DFT results

## Ca2MgO3 (#164)
EOM-CCSD results
mean energy of the F centre's absorption band by EOM-CCSD: 4.62 eV
photon energy of the lowest part of the F centre's band by EOM-CCSD: 4.33 eV
splitting of the F centre's band by EOM-CCSD: 0.43 eV

## Sb5Sc6Se (#12)
r²SCAN+rVV10 results
bulk modulus: 74 GPa

## Bi2OS2 (P4/nmm)
the study of doping limits (r²SCAN+rVV10, against HSE06's band edges) results
n-type doping limit below the conduction-band bottom: -0.06 eV
p-type doping limit above the valence-band top: 0.48 eV

## Pr2O2S (P-3m1)
HSE06 hybrid DFT results
remark: 4f levels left out
computed least direct gap: 4.52 eV
computed band gap with spin-orbit coupling: 3.86 eV

## Co4FeNi8 (#12)
r2SCAN meta-GGA results
shear modulus: 91 GPa
Young's modulus: 240 GPa

## MgZrIn2 (I4/mmm)
r²SCAN+rVV10 results
net magnetic moment: 0.00 μB/atom

## rhombohedral C60 polymer (C) (#166)
r²SCAN+rVV10 results
net magnetic moment: 0.00 μB/atom

## Nb5Si4 (#62)
r2SCAN meta-GGA results
computed band gap: 0.00 eV

## RbMo3Te3 (P63/m)
r²SCAN+rVV10 results
volume: 27.6 Å³/atom

## Ag2BeGeS4 (#82)
r²SCANh results
formation energy: -0.56 eV/atom

## HfN4Sc4 (#166), (10-17) face
r2SCAN meta-GGA results
work function: 2.63 eV

## Mo3Mn3B4 (Amm2), (122) surface
r2SCAN meta-GGA results
surface energy: 2.87 J/m2

## Bi2NiO6 (#136)
r²SCAN+U+rVV10 results
density: 8.47 g/cm³
energy above competing phases: 17 meV/atom

## Ba3In4Bi4 (Immm)
r²SCAN+rVV10 results
net magnetic moment: 0.00 μB/atom

## yavapaiite-type BaGeO8P2 (#12)
r²SCAN+rVV10 results
net magnetic moment: 0.00 μB/atom

## BaInBi (Pnma)
HSE06 with spin-orbit coupling results
narrowing of HSE06's band gap by spin-orbit coupling: 0.00 eV